Task: estimate the harmonic transition-state theory on RPBE//rev-vdW-DF2 result for the reaction Ru(C6H6)(chd)* → Ru(cyclo[CCHCHCHCHCH])(chd)* + H* on Ru(0001) precovered with 1.3 chd per nm² (1.59 nm² cell, chd: 1,3-cyclohexadiene) (remark: the search may have missed a lower arrangement of the layer; may be too fast, as any rise to the separated fragments isn't counted; the reactant is unbound in this method, so this means little).
Answer: log10 kf(200 °C) in s⁻¹ 10.5, log10 kf(300 °C) in s⁻¹ 11.0 and log10 kf(400 °C) in s⁻¹ 11.4

Task: estimate the harmonic transition-state theory on RPBE//rev-vdW-DF2 result for the reaction Rh(hfac)(CO)* → Rh(hfac)* + CO* on Rh(211) (hfac: hexafluoroacetylacetonate).
Answer: log10 kf(200 °C) in s⁻¹ 11.9, log10 kf(300 °C) in s⁻¹ 12.1, log10 kf(400 °C) in s⁻¹ 12.2 and log10 of the reverse rate constant in s⁻¹ at 300 °C, per site at unit coverages 11.5

Q: What does harmonic transition-state theory on rev-vdW-DF2 give for the reaction AlClF* → AlF* + Cl* on Al-terminated γ-TiAl(110) (remark: this method missed its lab check on barriers)?
A: The log10 kf(200 °C) in s⁻¹ is 8.2, the log10 kf(300 °C) in s⁻¹ is 9.0, the log10 kf(400 °C) in s⁻¹ is 9.6 and the log10 of the reverse rate constant in s⁻¹ at 300 °C, per site at unit coverages is 11.8.

Q: What does harmonic transition-state theory on optB88-vdW//rev-vdW-DF2 give for the decomposition of surface-bound SiF3 to surface-bound SiF2 and fluorine adatom on Mo(110) (remark: the same calculation in rev-vdW-DF2 missed its lab check on barriers)?
A: The log10 kf(200 °C) in s⁻¹ is 7.1, the log10 kf(300 °C) in s⁻¹ is 8.1, the log10 kf(400 °C) in s⁻¹ is 8.8 and the log10 of the reverse rate constant in s⁻¹ at 300 °C, per site at unit coverages is 9.8.